Computed values

With rev-vdW-DF2//r2SCAN+rVV10, we obtain for the reaction O-H* + SiMe2(NMe2)2 → O-SiMe2(NMe2)* + HNMe2 (first ligand exchange) on amorphous SiO₂ with 4.1 OH/nm² (1.45 nm² cell) (remark: r2SCAN+rVV10 missed its lab check on barriers; a higher saddle may lie on the way; one patch of a glass that a learned potential made; other bonds change too; the saddle covers only a later part of the step) a reverse activation energy from the adsorbed products of 1.03 eV and an effective energy barrier including the desorption step (largest climb from any state to any later state) of 0.77 eV. Calculations on the etch step (*Si)2(*SiBr)SiBr + HBr(g) → (*Si)(*SiBr)SiBr2 + *SiH (HBr breaking the Si-Si back bond) on Si(100)-(2×1):Br with one Br on each dimer atom (1.18 nm² cell) with RPBE//r2SCAN+rVV10 (remark: r2SCAN+rVV10 missed its lab check on barriers; a higher saddle may lie on the way; other bonds change too; the product probably lies well above its usual form) yield a backward reaction barrier of 0.88 eV. With ωB97M-V//r2SCAN+rVV10, we obtain for the etch step (*N)2(*NH)Si(NH2) + HF(g) → (*N)2(*NH)SiF + NH3(g) (HF replacing NH2, with a neighbouring group of the surface as the proton's relay) on β-phase Si₃N₄(0001) with mixed surface termination, 6.0 NH₂ plus 6.0 NH per nm² (1.50 nm² cell) (remark: r2SCAN+rVV10 missed its lab check on barriers; a higher saddle may lie on the way; the saddle covers only a later part of the step; the saddle covers only part of the step) a reverse activation energy from the adsorbed products of 2.33 eV. Calculations on a Si dangling bond (Si₂O back-bonds) near the interface of SiO₂ with Si₀.₇₅Ge₀.₂₅(001) strained to the Si lattice (0.7 Å into the Si0.75Ge0.25 from interface 2, total charge 0, reaction: Si• + H2O → Si-OH + H) with LC-ωPBE (remark: one path at one site in one model; the released atom ends up bonded, not free; an end point may not be fully relaxed; more than one step, with one saddle converged; not checked against measurements) yield an activation energy for the reverse reaction, E_a,r of 1.23 eV.